Computed values

## clean (0001) face of Al2O3 in the alpha phase, surface Al atom (bonded to 3 O, and to F of the adsorbate; 0.4 Å above the adsorbate-free surface's top heavy atom) beside intact adsorbed BF3, adsorbate coverage of 0.73 per nm²
PBEsol ΔSCF on r2SCAN+rVV10 geometries results
remark: its lab check passed, but had no case like this; partly dissociated, with a bond stretched by over 18%; its calibration, in a metal, may not carry over
Al 2p3/2 BE (vs. E_vac of the adsorbate-free surface, one-point calibration to experiment): 79.11 eV